Computed values

We ran r2SCAN+rVV10 on (111)-oriented polar orthorhombic ZrO2 (space group Pca2_1) between short-circuited (0001)-oriented ruthenium electrodes (6 cation planes thick, hcp Ru strained to fit the film, abrupt single-domain model, polarization counted from cubic fluorite, with 1/2 O added and 1/2 H added for each outermost cation at its top interface, polarized away from the top interface) (remark: not checked against measurements; includes any change in the interface's reconstruction) and found that its energy of OH addition to the stoichiometric interface with respect to O2 and H2 at 0 K, uncorrected is -2.79 eV per OH added. We ran PBEsol with a finer k-mesh on r2SCAN+rVV10 geometries on the short-circuited RuO2(100)/Pca2_1-Hf0.5Zr0.5O2(001)/RuO2(100) heterostructure with each electrode terminated by its O plane (8 cation planes thick, ordered alloy, rutile RuO2 strained to fit the film, abrupt single-domain model, polarization counted from cubic fluorite, with 1/2 O added and 1/2 H added for each outermost cation at its top interface, polarized away from the top interface) (remark: not checked against measurements; an energy is sensitive to spin; the film became distorted at an interface; the reference film became distorted at an interface; includes any change in the interface's reconstruction) and found that its energy of OH addition to the stoichiometric interface with respect to O2 and H2 at 0 K, uncorrected is -0.84 eV per OH added.